Computed values

Within harmonic transition-state theory on rev-vdW-DF2, SiHCH2CHCH2* dissociation into CH2CHCH2* and SiH* on the Co/Si-terminated CoSi2(110) surface (remark: this method missed its lab check on barriers; the surface itself rearranges) is found to have a base-10 logarithm of the forward reaction rate constant in s⁻¹ at 200 °C of 2.6, a base-10 logarithm of the forward reaction rate constant in s⁻¹ at 300 °C of 4.8 and a base-10 logarithm of the forward reaction rate constant in s⁻¹ at 400 °C of 6.3.